Calculated properties

Calculations on Nb2VCN2 in I4/mmm, No. 139 with r2SCAN yield a cell volume per atom of 10.6 A^3/atom.